diamond(100)-(2×1):H (one H on each dimer atom) with 1.0 HCl/nm² adsorbed, 1.01 nm² cell by r2SCAN+rVV10 (remark: a rebuilt layer, which a real surface needn't reach; from a provisional projection) => average Cl–C ICOHP of added Cl bonded to 1 C -7.57 eV, mean Cl-C bond order (ICOBI) for added Cl bonded to 1 C 0.92